DFT results

According to r²SCAN ΔSCF, an In atom (with a share of the trapped electrons; neighbours O at 2.21 and 2.41 Å; nearest metal Zn at 3.42 Å; 3.1 Å from the defect) at interstitial H (charge -1; as a hydroxyl; nearest metals Ga at 2.4 Å, In at 2.5 Å, In at 2.7 Å, In at 2.9 Å and In at 3.1 Å) in amorphous InGaZnO₄ (a-InGaZnO₄) (remark: not checked against measurements; a learned potential made the glass; metals trap two of the electrons, and in HSE06 such forms are almost never as stable as charge +1; includes a lasting rearrangement of the glass; without the cell's charged background, about 0.2 eV higher per unit of positive charge) has an In 3d core-level binding energy shift relative to the In average in the defect-free film of -0.27 eV.